Simulation summary

Crystal, Method, Distance to the nearest Cu atom (at the easiest hop's saddle) [Å], Height above the clean surface's outermost atom (at the easiest hop's saddle) [Å], Bader charge (at the easiest hop's saddle) [e], Magnitude of its Hirshfeld spin moment (at the easiest hop's saddle) [μB]
V adatom on Cu(110), r2SCAN+rVV10, 2.38, 1.27, 0.79, 3.03